[transition-state theory on optB88-vdW//r²SCAN+rVV10] amorphous SiO2 with 4.1 Si-CH3 per nm², butanethiol adsorbed, 1.45 nm² cell, gas at 10 Pa (remark: not checked against measurements; one patch of a glass that a learned potential made; the slab may have a lower form): log10 of the equilibrium fractional coverage by the intact molecule, ignoring reactions (250 °C) = -5.8
[HSE06] H interstitial in low-density amorphous InGaZnO4 (5.24 g/cm³), N = 168 atoms, sample 3, EF − E_CBM = 0, with respect to ½H2 (remark: a learned potential made the glass; the activation energy is too high, to judge by measurements): lowest formation energy plus long-range migration barrier (charge +1) = 0.08 eV
[r2SCAN] Sn at the Σ5 symmetric tilt grain boundary with [001] tilt axis and (310) GB plane in bcc Mo, area per solute atom of 0.78 nm² (remark: this method missed its lab check): segregation energy from a substitutional site in bulk Mo (negative if bound) (most stable site) = -0.65 eV
[PBEsol (partly with r²SCAN force constants) + T-matrix and Boltzmann transport] beta-Si3N4 in P63/m, Sn on Si's site, charge -2, Sn relaxed off the site, like an interstitial beside a vacancy, no free-carrier scattering, 1e20 defects/cm³, averaged over directions (remark: the same calculation in r2SCAN missed its lab check on dopants that give free carriers; the defect's scattering is probably a little low; this method makes the pure crystal's conductivity far too high): added thermal resistivity at 300 K = 13 m K/kW
[r²SCAN + dilute-defect thermodynamics] zirconium monosilicide in Cmcm, #63, Zr-rich by 0.2 at.% (remark: this method missed its lab check on diffusion in compounds): effective activation energy at 300 °C of diffusion by the Si vacancy, formation plus migration (along c) = 1.15 eV, effective activation energy at 300 °C of diffusion by the Zr antisite-vacancy pair, formation plus migration (along c) = 2.59 eV, effective activation energy at 300 °C of diffusion by the divacancy, formation plus migration (along c) = 5.95 eV, effective activation energy at 300 °C of diffusion by the Si interstitial, formation plus migration (along c) = 8.51 eV
[r²SCAN+rVV10] bare ruthenium(0001), reaction Hf(OiPr)4 → C12H27HfO4* + H* (by C-H scission; Hf(OiPr)4 = tetraisopropoxohafnium) at a full inhibitor layer of aniline (bound by aniline → C6H6N* + ½ H2; 1.9 per nm²), less one molecule per cell,, supercell area of 1.57 nm²: Bader charge of the reacting Ru atom at the transition state = 0.06 e, Bader charge of the reacting C atom at the transition state = 0.45 e, Bader charge of the reacting H atom at the transition state = -0.06 e
[r²SCAN with HSE06 band edges] 4H-carborundum, Y_Si, at the 2a Wyckoff position with 4 C nearest neighbours, average distance 1.88 Å (remark: this method missed its lab check on levels): zero phonon line (electron capture at charge 0) = 2.15 eV, relaxation energy (electron capture at charge 0) = 0.34 eV, mean phonon energy (electron capture at charge 0) = 70 meV, lower bound on the Huang Rhys factor (electron capture at charge 0) = 4.8, classical barrier to nonradiative capture (electron capture at charge 0) = 2.43 eV, emission width at 300 K (electron capture at charge 0) = 0.39 eV
[DD-PBE0] a-In-Ga-O with an In:Ga atomic ratio of 2:1 (remark: a learned potential made the glass; larger cells give narrower gaps): calculated gap with tail states = 3.22 eV
[PBEsol + Boltzmann transport with a constant mean free path] ZrW2 in Fd-3m, r2SCAN structure (remark: the same calculation in r2SCAN missed its lab check; the mean Hall coefficient's sign depends on the scattering that is assumed): ordinary weak-field Hall coefficient at 295 K (negative if electron-like) = -0.838 ×10⁻¹⁰ m³/C
[scalar-relativistic ωB97M-V] two-atom system of uncharged Rh and Lu in free space, energies in the center-of-mass system, collision at zero impact parameter, lowest state found (remark: not checked against measurements): distance of closest approach (at 1000 eV) = 0.709 Å, distance of closest approach (at 3000 eV) = 0.524 Å
[PBEsol on rescaled r²SCAN geometries] dinickel silicide in Pnma, #62, free-standing wire, 0.48 nm across and running along [001],, 12 atoms per unit cell, composition Ni8Si4 (remark: functionals differ widely on its moments; its moments gain little, and may vanish with more k-points): density of states at the Fermi level = 0.652 states/(eV atom)
[r²SCAN-D4//PBE0-D3(BJ)] the gas-phase reaction AgCl(CNMe) → AgCl + CNMe, CNMe: methyl isocyanide (remark: not checked against measurements): bond dissociation enthalpy at 298 K = 180.2 kJ/mol